DFT results

* rhombohedral RbLuSe2 (space group R-3m, No. 166), (11-20) face, 8.3 Å slab: PBEsol ionization potential 4.5 eV
* rhombohedral ordered InTe0.5Se0.5 (space group R3m, No. 160), 2D sheet, thickness of 3 layers: PBE+D3(BJ) (remark: doubtful) ionization potential 4.8 eV